Calculated properties

We ran DFT (PBE) on KNbO3 (P4mm) (+2.25% biaxial strain in the (001) plane, other dimensions held) and found that its calculated direct band gap is 2.305 eV.
We ran hybrid DFT (HSE06) on tetragonal Sc2InAlN4 (P4/mmm) and found that its calculated direct band gap is 1.999 eV.